Calculated properties

Formula, Space group, Functional, Bulk modulus [GPa]
VNbO4, No. 12, PBEsol, 180
BaCaCoNaN, No. 74, SevenNet-0 (machine-learned potential), 41